First-principles data

Formula	Symmetry	Theory	Remark	Result
InAl₃As₂Sb₂	#160	r²SCAN	-	directionally averaged hole effective mass (harmonic mean) 0.198 m0
CaSnAs₂	#122	r²SCAN	-	directionally averaged hole effective mass (harmonic mean) 0.368 m0
Ag2Zn2TeO6	C2/m	GGA-PBEsol	-	directionally averaged hole effective mass (harmonic mean) 1.643 m0; G_Hill 25.04 GPa; Young's modulus E in the Hill approximation 68.11 GPa; Poisson's ratio (Voigt–Reuss–Hill average) 0.360; polycrystalline P-wave velocity 4.301 km s⁻¹
Mg5S4Se	I4/mmm	r²SCAN+rVV10	-	directionally averaged hole effective mass (harmonic mean) 0.505 m0
Ga₃InP₃Sb	#38	WC	doubtful: the gap is so narrow that the bands may be inverted	directionally averaged hole effective mass (harmonic mean) 0.107 m0
BaMgNF	#129	TASK	doubtful	directionally averaged hole effective mass (harmonic mean) 1.947 m0
BiY3Se6	Pm	r²SCAN+D3(BJ)	doubtful	directionally averaged hole effective mass (harmonic mean) 1.078 m0
LaTeF	#129	GGA-PBEsol	-	directionally averaged hole effective mass (harmonic mean) 0.379 m0; G_Hill 38.20 GPa; Young's modulus E in the Hill approximation 98.12 GPa; C11 118.5 GPa; C12 56.57 GPa
Cd₂Pb₂SeTe₃	#156	GGA-PBEsol	doubtful	directionally averaged hole effective mass (harmonic mean) 0.706 m0
PbCd₄S₃Se₂	#12	r²SCAN	-	directionally averaged hole effective mass (harmonic mean) 0.404 m0
ZnMoN₂	#194	GGA-PBEsol	doubtful: the gap is so narrow that the bands may be inverted	directionally averaged hole effective mass (harmonic mean) 0.801 m0
Fr₂AgBiCl₆	#225	GAM	-	directionally averaged hole effective mass (harmonic mean) 0.511 m0